DFT results

Q: What does DFT (LDA) give for Ba-substituted polar orthorhombic Hf0.75Zr0.25O2 with Ba on 3.12% of cation sites and 1.56% of the O sites vacant to compensate it (stress-free, one Hf23Zr8BaO63 SQS, monodomain, 1 = long axis, 3 = polarization direction with fluorite as the nonpolar reference) (remark: not checked against measurements)?
A: The piezoelectric tensor component d33 is -3.1 pm/V, the piezoelectric tensor component d31 is -1.0 pm/V, the piezoelectric tensor component d32 is -3.0 pm/V, the piezoelectric tensor component d15 is -1.8 pm/V, the piezoelectric tensor component d24 is 7.0 pm/V and the d33,f piezo coefficient of a clamped thin film (c-axis direction) is -4.42 pm/V.

Task: estimate the DFT-r2SCAN result for wurtzite-type AlN with strontium substituted on 25% and zirconium on 25% of the cation sites (unstressed single-domain crystal, disorder represented by a single Al24Sr12Zr12N48 quasirandom cell) (remark: the same calculation in r2SCAN+rVV10 missed its lab check).
Answer: piezoelectric tensor component d33 25.7 pm/V, piezoelectric tensor component d31 -9.1 pm/V, piezoelectric tensor component d15 -5.2 pm/V and d33,f piezo coefficient of a clamped thin film (c-axis direction) 13.41 pm/V

Q: What does DFT-PBEsol give for wurtzite GaN with Dy on 25% of the cation sites (stress-free, one quasi-random Ga36Dy12N48 cell, single domain) (remark: the same calculation in r2SCAN+rVV10 missed its lab check)?
A: The piezoelectric tensor component d33 is 11.0 pm/V, the piezoelectric tensor component d31 is -4.9 pm/V, the piezoelectric tensor component d15 is -4.8 pm/V and the d33,f piezo coefficient of a clamped thin film (c-axis direction) is 6.41 pm/V.

Task: estimate the DFT-PBEsol result for polar orthorhombic (Pca2_1) Hf0.5Zr0.5O2, Y on 6.25% of cation sites, compensating O vacancies on 1.56% of O sites, uncompensated O vacancies on 3.12% of O sites (stress-free, one Hf15Zr15Y2O61 SQS, monodomain, 1 = long axis, 3 = polarization direction with fluorite as the nonpolar reference) (remark: not checked against measurements).
Answer: piezoelectric tensor component d33 -3.6 pm/V, piezoelectric tensor component d31 -0.8 pm/V, piezoelectric tensor component d32 -2.5 pm/V, piezoelectric tensor component d15 -2.4 pm/V, piezoelectric tensor component d24 8.4 pm/V and d33,f piezo coefficient of a clamped thin film (c-axis direction) -4.78 pm/V

Task: estimate the DFT-HSE06 result for polar orthorhombic ZrO2 with C substituting for 6.25% of the cations (stress-free, one Zr30C2O64 SQS, monodomain, 1 = long axis, 3 = polarization direction with fluorite as the nonpolar reference) (remark: not checked against measurements).
Answer: piezoelectric tensor component d33 0.0 pm/V, piezoelectric tensor component d31 -4.6 pm/V, piezoelectric tensor component d32 -2.4 pm/V, piezoelectric tensor component d15 -4.3 pm/V, piezoelectric tensor component d24 6.2 pm/V and d33,f piezo coefficient of a clamped thin film (c-axis direction) -1.95 pm/V

Task: estimate the DFT-PBEsol result for wurtzite-type ZnO with lithium substituted on 4.17% and yttrium on 4.17% of the cation sites (unstressed single-domain crystal, disorder represented by a single Zn44Li2Y2O48 quasirandom cell) (remark: the same calculation in r2SCAN+rVV10 missed its lab check).
Answer: piezoelectric tensor component d33 17.1 pm/V, piezoelectric tensor component d31 -8.1 pm/V, piezoelectric tensor component d15 -14.1 pm/V and d33,f piezo coefficient of a clamped thin film (c-axis direction) 7.92 pm/V

Q: What does DFT-PBEsol give for wurtzite AlN with Be on 12.5% of the cation sites and Sn on 12.5% of the cation sites (stress-free, one quasi-random Al36Be6Sn6N48 cell, single domain) (remark: the same calculation in r2SCAN+rVV10 missed its lab check)?
A: The piezoelectric tensor component d33 is 6.9 pm/V, the piezoelectric tensor component d31 is -2.9 pm/V, the piezoelectric tensor component d15 is -3.5 pm/V and the d33,f piezo coefficient of a clamped thin film (c-axis direction) is 5.01 pm/V.

Q: What does DFT-r2SCAN give for polar orthorhombic (space group No. 29) Hf0.5Zr0.5O2 co-substituted with Y (12.5% of cation sites) and Ce (6.25% of cation sites) plus compensating O-site vacancies (3.12% of O sites) (stress-free, one Hf13Zr13Y4Ce2O62 SQS, monodomain, 1 = long axis, 3 = polarization direction with fluorite as the nonpolar reference) (remark: not checked against measurements; the polar phase is strongly distorted; a more distorted form of the stress-free polar phase is lower; functionals disagree widely)?
A: The piezoelectric tensor component d33 is -0.8 pm/V and the d33,f piezo coefficient of a clamped thin film (c-axis direction) is -0.82 pm/V.

Task: estimate the DFT-PBEsol result for wurtzite-type GaN with lithium substituted on 12.5% and zirconium on 25% of the cation sites (unstressed single-domain crystal, disorder represented by a single Ga30Zr12Li6N48 quasirandom cell) (remark: the same calculation in r2SCAN+rVV10 missed its lab check).
Answer: piezoelectric tensor component d33 31.4 pm/V, piezoelectric tensor component d31 -10.5 pm/V, piezoelectric tensor component d15 -3.1 pm/V and d33,f piezo coefficient of a clamped thin film (c-axis direction) 18.03 pm/V

Task: estimate the DFT-HSE06 result for Pca21-phase Hf0.5Zr0.5O2 with W on 6.25% and vacancies on 3.12% of the cation sites, the vacancies compensating the dopant charge (stress-free, one Zr15Hf14W2O64 SQS, monodomain, 1 = long axis, 3 = polarization direction with fluorite as the nonpolar reference) (remark: not checked against measurements).
Answer: piezoelectric tensor component d33 -3.0 pm/V, piezoelectric tensor component d31 -11.9 pm/V, piezoelectric tensor component d32 -3.2 pm/V, piezoelectric tensor component d15 -7.2 pm/V, piezoelectric tensor component d24 3.5 pm/V and d33,f piezo coefficient of a clamped thin film (c-axis direction) -5.95 pm/V

Q: What does r²SCAN+rVV10 give for polar orthorhombic (Pca21) Hf0.5Zr0.5O2 with Al on 12.5% of the cation sites and W on 6.25% of the cation sites (stress-free, one Hf13Zr13Al4W2O64 SQS, monodomain, 1 = long axis, 3 = polarization direction with fluorite as the nonpolar reference) (remark: not checked against measurements; uncertain, as one strain is very soft)?
A: The piezoelectric tensor component d33 is -4.3 pm/V, the piezoelectric tensor component d31 is -16.7 pm/V, the piezoelectric tensor component d32 is -2.9 pm/V, the piezoelectric tensor component d15 is -16.9 pm/V and the piezoelectric tensor component d24 is 6.8 pm/V.

Task: estimate the DFT (LDA) result for polar orthorhombic (Pca21) HfO2 with In on 6.25% of the cation sites and Nb on 6.25% of the cation sites (stress-free, one Hf28In2Nb2O64 SQS, monodomain, 1 = long axis, 3 = polarization direction with fluorite as the nonpolar reference) (remark: not checked against measurements).
Answer: piezoelectric tensor component d33 -2.5 pm/V, piezoelectric tensor component d31 -2.3 pm/V, piezoelectric tensor component d32 -1.6 pm/V, piezoelectric tensor component d15 -2.0 pm/V, piezoelectric tensor component d24 7.8 pm/V and d33,f piezo coefficient of a clamped thin film (c-axis direction) -3.81 pm/V

Q: What does r²SCAN+rVV10 give for wurtzite GaN doped with 8.33% B on the cation sites (unstressed single-domain crystal, disorder represented by a single Ga44B4N48 quasirandom cell) (remark: this method missed its lab check)?
A: The piezoelectric tensor component d33 is 2.0 pm/V, the piezoelectric tensor component d31 is -1.1 pm/V, the piezoelectric tensor component d15 is -2.5 pm/V and the d33,f piezo coefficient of a clamped thin film (c-axis direction) is 1.43 pm/V.

Q: What does DFT (LDA) give for polar orthorhombic Hf0.5Zr0.5O2 with Te substituting for 6.25% of the cations (stress-free, one Hf15Zr15Te2O64 SQS, monodomain, 1 = long axis, 3 = polarization direction with fluorite as the nonpolar reference) (remark: not checked against measurements)?
A: The piezoelectric tensor component d33 is -2.1 pm/V, the piezoelectric tensor component d31 is -1.8 pm/V, the piezoelectric tensor component d32 is -1.9 pm/V, the piezoelectric tensor component d15 is -2.3 pm/V, the piezoelectric tensor component d24 is 7.5 pm/V and the d33,f piezo coefficient of a clamped thin film (c-axis direction) is -3.43 pm/V.

Task: estimate the DFT-PBEsol result for wurtzite-type GaN with magnesium substituted on 12.5% and silicon on 12.5% of the cation sites (unstressed single-domain crystal, disorder represented by a single Ga36Mg6Si6N48 quasirandom cell) (remark: the same calculation in r2SCAN+rVV10 missed its lab check).
Answer: piezoelectric tensor component d33 3.4 pm/V, piezoelectric tensor component d31 -1.7 pm/V, piezoelectric tensor component d15 -3.5 pm/V and d33,f piezo coefficient of a clamped thin film (c-axis direction) 2.48 pm/V

Q: What does DFT-PBEsol give for wurtzite-type AlN with zinc substituted on 12.5% and silicon on 12.5% of the cation sites (unstressed single-domain crystal, disorder represented by a single Al36Zn6Si6N48 quasirandom cell) (remark: the same calculation in r2SCAN+rVV10 missed its lab check)?
A: The piezoelectric tensor component d33 is 5.2 pm/V, the piezoelectric tensor component d31 is -2.3 pm/V, the piezoelectric tensor component d15 is -3.4 pm/V and the d33,f piezo coefficient of a clamped thin film (c-axis direction) is 3.78 pm/V.